DFT results

We ran hybrid DFT (HSE06) on the Hf–vacancy complex (Hf<sub>In</sub>–V<sub>Zn</sub>) in IGZO [P2/m, No. 10] (Ga and Zn ordered in rows, charge 0, spin 1/2, on the In site with 6 O at a mean 2.19 Å, about C1 symmetry, nucleus: Zn with 4 O at 1.97 to 1.99 Å, 1.99 Å from the atom with the most spin) (remark: this charge is never the stable one; the isotropic part lacks core polarization) and found that its isotropic part of the zinc-67 hyperfine coupling is -15.7 MHz and its axial component (A∥ − A<sub>iso</sub>)/2 of the ⁶⁷Zn hyperfine tensor is -1.14 MHz.
We ran hybrid DFT (HSE06) on the vacancy–vacancy complex (V<sub>O</sub>–V<sub>Zn</sub>) in wurtzite zinc oxide (charge +2, spin 1, about Cs symmetry, nucleus: Zn with 4 O at 1.90 to 2.00 Å, 4.69 Å from the atom with the most spin) (remark: the isotropic part lacks core polarization) and found that its isotropic part of the zinc-67 hyperfine coupling is -1.94 MHz and its axial component (A∥ − A<sub>iso</sub>)/2 of the ⁶⁷Zn hyperfine tensor is 0.20 MHz.